According to r2SCAN, Ca2Cu5N3 (Pmmm) has a mass density of 5.28 g/cc, an E_hull (compound itself excluded from the hull) of 159 meV/atom, a cohesive energy per atom of 4.04 eV/atom and an electronic density of states at the Fermi level N(EF) of 0.08 per eV per atom. At the PBEsol level, Nb4V3Mn11 (P-3m1) (remark: the magnetic order is undecided) shows a magnetic moment of 0.10 μ_B/atom.